Calculations on hexagonal Ag5In (space group No. 189) with r²SCAN yield a resistivity from phonons at 300 K (in the basal plane) of 5.233 μΩ cm, a resistivity from phonons at 300 K (along c) of 3.448 μΩ cm, an electron-phonon coupling constant λ of 0.213 and an electrons' mean free path at 300 K of 26.06 nm.

With r²SCAN, we obtain for V4InC2As (space group P-6m2) a resistivity from phonons at 300 K (in the basal plane) of 35.91 μΩ cm, a resistivity from phonons at 300 K (along c) of 96.23 μΩ cm, an electron-phonon coupling constant λ of 0.604 and an electrons' mean free path at 300 K of 3.647 nm.

Calculations on Ag3In (space group I4/mmm) with r²SCAN yield a resistivity from phonons at 300 K (in the basal plane) of 5.216 μΩ cm, a resistivity from phonons at 300 K (along c) of 5.398 μΩ cm, an electron-phonon coupling constant λ of 0.335 and an electrons' mean free path at 300 K of 18.26 nm.

With r²SCAN, we obtain for hexagonal WPtCu (space group No. 187) (remark: doubtful: the k-mesh, or the interpolation on it, may be too coarse) a resistivity from phonons at 300 K (in the basal plane) of 22.31 μΩ cm, a resistivity from phonons at 300 K (along c) of 13.84 μΩ cm, an electron-phonon coupling constant λ of 0.385 and an electrons' mean free path at 300 K of 7.019 nm.